DFT results

With PBEsol + Landauer transport, we obtain for the Σ7 (0001) twist grain boundary in hcp Ti (remark: the same calculation in r2SCAN missed its lab check; its magnetic state is unsure) a specific resistance (resistance × area) of 1.94 fΩ m², a ⟨R⟩, average electron reflection probability of 58.1 % and a Landauer conductance per unit area of 0.2993 ×10¹⁵ S/m².

Calculations on the band of the bend of OH bonded to Si (4 modes per cell) at the reacting site after the step O-H* + MoO2Cl2 → O-MoO2Cl* + HCl on Si(111)–OH at 100% coverage of the Si atop sites (computational cell 1.2 nm² in area) with PBEsol (remark: not checked against measurements; an idealized termination; the product may have lower forms) yield a per-cell infrared absorption intensity for light polarized normal to the surface of 56 km/mol.

Calculations on Cu on Si's site in zinc-blende SiGe [F-43m] (an ordered alloy, net spin 1 μB at charge -2 and 0 μB at charge -3) with HSE06 yield a (2-/3-) thermodynamic transition level above the valence band edge of 1.04 eV and a (2-/3-) thermodynamic transition level below the conduction band edge of 0.06 eV.

With collision-limit rate theory on r2SCAN-D4//ωB97X-D3(BJ), we obtain for HfH3(CH3O) + BH3 → HfH4 + BH2OCH3 (gas-phase ligand exchange) (remark: not checked against measurements; no saddle was found, and the real rate may be far lower; the pair may be trapped as a complex) an upper limit to log₁₀ k at 100 °C (high-pressure limit, k in cm³ molecule⁻¹ s⁻¹) of -19.7, an upper limit to log₁₀ k at 200 °C (high-pressure limit, k in cm³ molecule⁻¹ s⁻¹) of -17.5, an upper limit to log₁₀ k at 300 °C (high-pressure limit, k in cm³ molecule⁻¹ s⁻¹) of -16.1 and an upper limit to log₁₀ k at 400 °C (high-pressure limit, k in cm³ molecule⁻¹ s⁻¹) of -15.1.

With HSE06, we obtain for Fe_Ti in rutile (TiO2) (total magnetization (μB): 3 for q = +1, 4 for q = 0) (remark: one charge is never the lowest (negative U); the spin is unsure; a lower electronic state was found; depends on the cell's size; from an extrapolated curve; such values missed their lab check) a lattice relaxation energy in charge state +1, starting from the relaxed structure of charge state 0 of 1.02 eV and a Huang-Rhys parameter for charge state +1, from the relaxed geometry of charge state 0 of 29.

Calculations on an O atom (bonded to 3 Ga; 2.56 Å from the defect) at interstitial H (charge -1; as a hydroxyl; nearest metals Zn at 2.5 Å, Ga at 2.6 Å, Ga at 2.6 Å, Zn at 2.7 Å and Zn at 2.9 Å) in amorphous Ga-Zn oxide (Ga:Zn = 1:1) with r2SCAN (remark: not checked against measurements; a learned potential made the glass; metals trap two of the electrons; without the cell's charged background, about 0.2 eV higher per unit of positive charge; with the core hole its sign may differ) yield an initial-state O 1s core-level binding energy shift relative to the O average in the defect-free film of 0.60 eV and an O 1s binding energy shift without final-state effects, relative to the same atom in the absence of the defect of -0.23 eV.

Calculations on an O atom (in CO; bonded to C) of the adsorbed product of the step CoCp(CO)2 → Co(C5H5)(CO)* + CO* on clean Cu(100) (θ = 0.99 nm⁻²) with PBEsol ΔSCF on r2SCAN+rVV10 geometries (remark: not checked against measurements; the product may have lower forms) yield a ΔEB(O 1s) + Φ(adsorbate-free surface), relative to gaseous (C5H5)Co(CO)2, O bonded to C of -3.17 eV.

With r2SCAN-D4/SMD//B3LYP-D4, we obtain for the cleavage of the In–As bond by aqueous OH⁻ in the In(OH)2(H2O)-AsH2 cluster model of InAs (2 extra explicit H2O, [etchant] = 1 M, hydrolysis pathway) (remark: this method missed its lab check; includes the metal's uptake of water; the metal may hold too few waters) a Gibbs free energy of association of the separated reactants into the reactant complex at 25 °C of -49.1 kJ mol⁻¹, a G(INT) − G(separated reactants), bond broken, no new non-aqua group on the metal, 25 °C of 48.3 kJ mol⁻¹, a ΔG‡(TS2, H transfer) measured from the separated reactants at 25 °C of 51.1 kJ mol⁻¹ and a ΔG of the product complex vs. separated reactants (25 °C) of 3.2 kJ mol⁻¹.

With RPBE, we obtain for interstitial B diffusion in Ni [Fm-3m] (FM, at the highest saddle point for 3D diffusion, B coordinated by 6 Ni) (remark: rough, from a coarse k-mesh) a defect relaxation volume of 10.4 Å3.

Calculations on the gas-phase reaction Cu(hfac)(PH3) → Cu(hfac) + PH3 (hfac: hexafluoroacetylacetonato) with a collision-limit estimate on ωB97M(2)//PBE0-D3(BJ) (remark: not checked against measurements) yield a log10 of the upper-bound first-order rate constant (s⁻¹) in the high-pressure limit at 200 °C of -0.8, a log10 of the upper-bound first-order rate constant (s⁻¹) in the high-pressure limit at 300 °C of 2.4 and a log10 of the upper-bound first-order rate constant (s⁻¹) in the high-pressure limit at 400 °C of 4.6.

Calculations on the removal of one surface atom as H2O(g) on hydroxylated tetragonal SrTiO3(001) (SrO termination, reconstructed) with Sr-Sr bridging OH and lattice OH, after adsorbing 0.8 HF per nm² (periodic surface cell, 1.21 nm² in area) with RPBE//r2SCAN+rVV10 (remark: not checked against measurements; a rebuilt layer, which a real surface needn't reach; an upper bound) yield an energy cost of removal at the easiest site found, with any ligands abstracted from the surface of 0.50 eV.

Calculations on the reaction Al(CH3CH(CH2)CH3)3* + Ni(tmeda)Cl2* → Al(CH3CH(CH2)CH3)3Cl* + Ni(tmeda)Cl* on Al-terminated NiAl(100) (tmeda: tetramethylethylenediamine) with rev-vdW-DF2 (remark: this method missed its lab check; only an estimate, as no saddle converged) yield an E_act vs. separately adsorbed reactants of 1.44 eV.